r²SCAN-D4//ωB97X-D3(BJ) gives the gas-phase dissociative electron attachment e⁻ + SbH2(NH2) → SbH2⁻ + NH2 (remark: not checked against measurements) a thermochemical threshold energy at 0 K of 1.09 eV.
PBE0-D3(BJ)//ωB97X-D3(BJ) predicts that the TiF₃ + H⁺ + 2e⁻ channel in the electron ionization of gas-phase TiHF₃ (remark: not checked against measurements) has a thermochemical threshold energy at 0 K of 15.90 eV.
B2GP-PLYP-D3(BJ)//ωB97X-D3(BJ) gives the gas-phase ion-pair formation e⁻ + SiCl(NMe2)3 → Si(NMe2)3⁺ + Cl⁻ + e⁻ (remark: not checked against measurements) a thermochemical threshold energy at 0 K of 6.35 eV.
B2GP-PLYP-D3(BJ)//ωB97X-D3(BJ) gives the gas-phase dissociative ionization e⁻ + SnCl4(PH3) → SnCl4 + PH3⁺ + 2 e⁻ (remark: not checked against measurements) a thermochemical threshold energy at 0 K of 9.84 eV.
ωB97M-V//ωB97X-D3(BJ) predicts that the gas-phase dissociative ionization e⁻ + AsCl2(SMe) → AsCl(SMe) + Cl⁺ + 2 e⁻ (remark: not checked against measurements) has a thermochemical threshold energy at 0 K of 16.18 eV.
ωB97M-V//ωB97X-D3(BJ) gives the gas-phase dissociative electron attachment e⁻ + MeCHO → CH3CO + H⁻ (parent molecule: acetaldehyde) (remark: not checked against measurements) a thermochemical threshold energy at 0 K of 3.00 eV.
ωB97M-V//ωB97X-D3(BJ) gives the gas-phase dissociative electron attachment e⁻ + Ni(MeCp)(OH) → Ni(OH) + MeCp⁻ (remark: not checked against measurements) a thermochemical threshold energy at 0 K of 1.77 eV.
ωB97M-V//ωB97X-D3(BJ) gives the BCl₂⁻ + I dissociation channel of electron attachment to an isolated BCl₂I molecule (remark: not checked against measurements) a thermochemical threshold energy at 0 K of 1.98 eV.
ωB97M-V//ωB97X-D3(BJ) predicts that dissociative electron attachment to gas-phase Pt(CO)₂(PH₃) producing Pt(CO)(PH₃)⁻ and CO (remark: not checked against measurements) has a thermochemical threshold energy at 0 K of 0.89 eV.
ωB97M-V//ωB97X-D3(BJ) gives the dipolar dissociation (DD) channel e + TiH₄ → H⁻ + [TiH₃]⁺ + e (gas phase, rearranged cation) (remark: not checked against measurements) a thermochemical threshold energy at 0 K of 8.56 eV.
B2GP-PLYP-D3(BJ)//ωB97X-D3(BJ) predicts that dissociative electron attachment to gas-phase CoCl₂(PH₃) producing CoCl₂⁻ and PH₃ (remark: not checked against measurements; spin-contaminated) has a thermochemical threshold energy at 0 K of -2.00 eV.
B2GP-PLYP-D3(BJ)//ωB97X-D3(BJ) predicts that the gas-phase ion-pair formation e⁻ + Ta(NtBu)F → TaF⁻ + NtBu⁺ (rearranged) + e⁻ (remark: not checked against measurements) has a thermochemical threshold energy at 0 K of 11.69 eV.
ωB97M-V//ωB97X-D3(BJ) predicts that the gas-phase dissociative ionization e⁻ + SnCl2(NMe3) → SnCl2 + NMe3⁺ + 2 e⁻ (remark: not checked against measurements) has a thermochemical threshold energy at 0 K of 8.89 eV.
CCSD(T)//ωB97X-D3(BJ) gives the gas-phase dissociative ionization e⁻ + GaMe2(nPr) → GaMe2⁺ + nPr + 2 e⁻ (remark: not checked against measurements) a thermochemical threshold energy at 0 K of 9.09 eV.
PBE0-D3(BJ)//ωB97X-D3(BJ) gives the electron-attachment-induced cleavage of vapor-phase CF₃NO into neutral CF₂NO and the atomic fluorine anion (parent molecule: trifluoronitrosomethane) (remark: not checked against measurements) a thermochemical threshold energy at 0 K of 0.74 eV.
ωB97M-V//ωB97X-D3(BJ) gives the gas-phase dissociative electron attachment e⁻ + BH2(OSiMe3) → BH2 + OSiMe3⁻ (remark: not checked against measurements) a thermochemical threshold energy at 0 K of 3.68 eV.
PBE0-D3(BJ)//ωB97X-D3(BJ) predicts that the gas-phase dissociative electron attachment e⁻ + AlF2Br → AlF2 + Br⁻ (remark: not checked against measurements) has a thermochemical threshold energy at 0 K of 0.91 eV.
B2GP-PLYP-D3(BJ)//ωB97X-D3(BJ) predicts that the polar dissociation of an isolated TeO₂F molecule to TeO₂⁺ and F⁻ by electron impact (remark: not checked against measurements) has a thermochemical threshold energy at 0 K of 9.72 eV.
r²SCAN-D4//ωB97X-D3(BJ) predicts that the MoCl₃⁻ + O dissociation channel of electron attachment to an isolated MoOCl₃ molecule (remark: not checked against measurements) has a thermochemical threshold energy at 0 K of 3.99 eV.
B2GP-PLYP-D3(BJ)//ωB97X-D3(BJ) gives the gas-phase dissociative ionization e⁻ + IrCp(CO)(PMe3) → IrCp(PMe3) + CO⁺ + 2 e⁻ (remark: not checked against measurements) a thermochemical threshold energy at 0 K of 17.52 eV.
B2GP-PLYP-D3(BJ)//ωB97X-D3(BJ) gives the GaBr₃⁺ + C₂H₄ + 2e⁻ channel in electron ionization of gas-phase GaBr₃(C₂H₄) (remark: not checked against measurements) a thermochemical threshold energy at 0 K of 10.77 eV.
r²SCAN-D4//ωB97X-D3(BJ) predicts that the dissociative (e,2e) ionization of gas-phase C₂F₅ to CF₂⁺ and neutral CF₃ (parent molecule: pentafluoroethyl radical) (remark: not checked against measurements) has a thermochemical threshold energy at 0 K of 13.58 eV.
CCSD(T)//ωB97X-D3(BJ) gives the gas-phase dissociative ionization e⁻ + IrI(CO)2 → Ir(CO)2⁺ + I + 2 e⁻ (remark: not checked against measurements; a ground state's spin is unsure) a thermochemical threshold energy at 0 K of 11.26 eV.
r²SCAN-D4//ωB97X-D3(BJ) predicts that the TiOCl + Cl⁺ + 2e⁻ channel in the electron ionization of gas-phase TiOCl₂ (remark: not checked against measurements) has a thermochemical threshold energy at 0 K of 17.80 eV.